Simulation summary

SiGe in I-4m2, tetragonal by GGA-PBEsol → E_form 0.02 eV atom⁻¹
TaNSe(001) in P21/c, monoclinic, 8.4 Å film by GGA-PBEsol → surface formation energy 1.34 J/m^2
L12 Fe3Ni in Pm-3m, (111) surface, 6.2 Å film by CHGNet 0.3.0 (machine-learned potential) → surface formation energy 1.12 J/m^2
LiBeAs(100) in P4/nmm, tetragonal, 9.4 Å film by GGA-PBE → calculated band gap 1.06 eV